Calculated properties

rev-vdW-DF2 gives SiCl adlayer on the Ni-terminated δ-Ni2Si(100) surface (lattice parameters b < a < c) (1.05 nm² cell) (remark: not checked against measurements; at best metastable in rev-vdW-DF2) an adlayer formation energy per adsorbate at 11.5 nm⁻², from SiH4(g), HCl(g) and H2(g) of -1.27 eV. LAK on r2SCAN geometries gives an O atom (bonded to 3 Ga; 2.68 Å from the defect) at interstitial H (charge -1; as H on metal; nearest metals Ga at 1.5 Å, Ga at 2.8 Å, Ga at 3.1 Å, Ga at 3.3 Å and In at 3.4 Å) in In-Ga-O in the amorphous phase (In:Ga at. ratio 1:5) (remark: such values missed their lab check; a learned potential made the glass; usually not the lowest form at this charge) a ¹⁷O quadrupole coupling C_Q (eQV_zz/h) of 4.81 MHz. RPBE//r2SCAN+rVV10 gives the reaction Zn(HCOO)* + Cl* + HCOOH(g) → Zn(HCOO)2* + HCl(g) at a top Zn atom (originally bonded to 4 Cl) on δ-ZnCl2(100) (1.82 nm² cell) (remark: not checked against measurements) a ΔE of ligand uptake of 0.51 eV. DFT-r2SCAN gives a phosphorus substitutional on oxygen (P_O) in alpha-alumina [R-3c] (net spin 0 μB at charge +3 and 1 μB at charge +2, in a metastable form at charge +3) (remark: it has rearranged away from the named sites; one charge is never the lowest (negative U); this method missed its lab check) a triple donor level (2+/3+) above Ev of 2.25 eV and a triple donor level (2+/3+) below Ec of 4.90 eV. HISS gives Cl occupying the oxygen site in amorphous 2:1:2 In-Ga-Zn oxide (at an O site originally bonded to Zn at 1.88 Å, Ga at 2.07 Å, In at 2.16 Å, In at 2.34 Å, Fermi level at the conduction band minimum, against ½Cl2 and ½O2) (remark: a learned potential made the glass; not checked against measurements; one site in one model) a formation energy of the defect in the +1 charge state of 2.32 eV and a formation energy of the defect in the -1 charge state of 2.81 eV. PBE0-D3(BJ)//ωB97X-D3(BJ) predicts that the gas-phase dissociative electron attachment e⁻ + Zr(OtBu) → Zr⁻ + OtBu (remark: not checked against measurements; an atom's spin-orbit lowering may be too small) has a thermodynamic threshold energy at 0 K of 4.26 eV. RPBE//r2SCAN+rVV10 gives the etch step NF3(g) → 3 F (each on 3 Ti) + N (on 3 Ti) (NF3 breaking its N-F bond) on Ti (0001) surface, no adsorbates (1.19 nm² cell) (remark: not checked against measurements; its electronic state is in doubt; r2SCAN+rVV10's magnetism here may be an artefact) an energy barrier from the adsorbed state of 0.00 eV, a TS energy relative to separated reactants of 0.14 eV, a reverse activation barrier, Ea,rev of 15.75 eV and an overall energy barrier (largest energy rise from any state to any later state) of 0.14 eV. RPBE//rev-vdW-DF2 predicts that CH3O adsorbed on Mo(110) in the presence of 1.7 preadsorbed ethylbenzene molecules per nm² (1.75 nm² cell, PhEt: ethylbenzene) (remark: the same calculation in rev-vdW-DF2 missed its lab check on clean surfaces; the search may have missed a lower arrangement of the layer; the clean surface's cell may differ in width) has a change in adsorption energy relative to the clean surface (positive = weaker binding) of 0.34 eV.